When Hf on Si's site in NiSi2 (Fm-3m) is calculated with r²SCAN, the Bader charge on Hf is 1.59 e, the μ(Hf) is 0 μ_B, the relaxation volume ΔV_rel is 10.9 Å^3, the minimum Hf-Ni distance is 2.47 Å and the minimum Hf-Si distance is 2.74 Å.
When a Hf atom (bonded to 7 O at 1.93 to 2.35 Å; bonded to the added O; 5.3 Å into the monoclinic HfO2(010) from the electrode's outer plane) at interstitial O (4.1 Å into the monoclinic HfO2(010) from the electrode's outer plane) in a stack of TiN(001)–monoclinic HfO2(010)–TiN(001) sandwich structure is calculated with r²SCAN (remark: one small model of the interface; the stack has a lower, rebuilt form; includes a wider rearrangement of the stack; atoms move off their sites), the hafnium net charge from Bader partitioning of the ground-state density is 2.69 e.
We ran r2SCAN on r2SCAN+rVV10 geometries on a surface Hf atom (bonded to 5 O and N, and to Cl of the adsorbate; 1.2 Å below the adsorbate-free surface's top heavy atom) beside reacted Cl2 (split into Cl (on Hf) and Cl (on N)) on aminated (001) surface of monoclinic HfO2 with 3.8 bridging NH2 and 3.8 bridging OH groups per nm² (0.95 nm⁻² coverage) (remark: the surface is metastable, as it has a lower form; other products may be lower) and found that its atoms-in-molecules (AIM) charge on Hf in the ground state is 2.61 e and its Bader charge on Hf in the core-hole state, including the charge of the hole is 2.70 e.
We ran r2SCAN on r2SCAN+rVV10 geometries on a Hf atom (in a molecule with no bond to the surface; bonded to 4 N) of intact adsorbed Hf(NEt2)4 on β-Si3N4 (0001) with surface densities of 6.0 nm⁻² for NH2 and 6.0 nm⁻² for NH (0.67 nm⁻² coverage) and found that its atoms-in-molecules (AIM) charge on Hf in the ground state is 2.31 e, its Bader charge on Hf in the core-hole state, including the charge of the hole is 2.29 e and its Bader electrons gained by the adsorbate upon core-hole creation (overestimates the charge transfer) is 0.06.
When Hf migration by the vacancy mechanism in IrO2 (P42/mnm) (on Ir's site, paired with a vacancy of Ir) is calculated with r²SCAN (remark: a structure wasn't relaxed in its final electronic state), the QTAIM charge of Hf in the ground-state configuration is 2.70 e, the m_Hf, lowest-energy state is 0 μ_B, the ground-state relaxation volume is 0.1 Å^3 and the minimum Hf-O distance in the ground state is 1.94 Å.
We ran r²SCAN on a Hf–H defect pair (Hf_La–H_i) in hexagonal La2O3 (charge 0, on the O site with 4 La at 2.37 to 2.45 Å, atom: Hf with 6 O at 2.09 to 2.18 Å, part of the defect) and found that its QTAIM atomic charge of Hf in the ground state is 2.59 e.
We ran r²SCAN on a C–Sr defect pair (C_O–Sr_Hf) in ordered Hf0.5Zr0.5O2 (#7) (polar orthorhombic phase, Hf and Zr in alternate (001) planes, charge -2, on the O site with 2 Hf at 2.12 to 2.24 Å and 2 Zr at 2.15 to 2.26 Å, atom: Hf with 6 O at 2.03 to 2.27 Å and 1 C at 2.11 Å, 2.1 Å from the defect) and found that its QTAIM atomic charge of Hf in the ground state is 2.48 e and its Δq_Bader(Hf) relative to the pristine bulk is -0.18 e.